HSE06 on r2SCAN geometries run on zinc-blende SiC (3C, F-43m) with 3.12% Ga substitution on the C sublattice (1.5×10²¹ dopants/cm³), without spin-orbit coupling, periodic arrangement of neutral dopant atoms, undoped bulk r2SCAN cell dimensions (remark: not checked against measurements; the valence band edge is ill-defined) finished: calculated mean energy of the lowest majority-spin Ga p level in the gap (above the valence band edge) = 0.430 eV, calculated bottom of the lowest majority-spin Ga p level in the gap (above the valence band edge) = 0.430 eV, calculated top of the lowest majority-spin Ga p level in the gap (above the valence band edge) = 0.430 eV, filling of the lowest majority-spin Ga p level in the gap = 100 %, share on Ga of the lowest majority-spin Ga p level in the gap = 32 %